{"compound": "N-doped 180° (010) domain wall (N on the O site) in the polar orthorhombic Pca2_1 phase of Hf0.5Zr0.5O2", "system": "with the tetragonal pattern reversed and the polar layers in register, which is locally Pbca, cations ordered in planes that alternate along c, at +1% biaxial strain across the polar axis, charge -1, defect at (0.25, 0.25, 0.25) of the non-polar parent's cell, 4-fold O site, one defect per 53 Å² of wall", "method": "r²SCAN+rVV10", "remark": "not checked against measurements; uncorrected for its images' field, which can attract the wall", "defect binding energy at the domain wall, where positive values favour binding [eV]": 0.021, "energy difference between the two domains (absolute value) [eV]": 0.005}
{"compound": "a vacancy of O at the 180° domain wall on (010) in polar orthorhombic (Pca21) Hf0.5Zr0.5O2", "system": "with the tetragonal pattern kept and the polar layers in register, cations ordered in planes that alternate along c, charge 0, defect at (0.25, 0.75, 0.25) of the non-polar parent's cell, 3-fold O site, one defect per 53 Å² of wall", "method": "PBEsol on r²SCAN+rVV10 geometries", "remark": "not checked against measurements", "defect binding energy at the domain wall, where positive values favour binding [eV]": 0.057, "energy difference between the two domains (absolute value) [eV]": 0.012}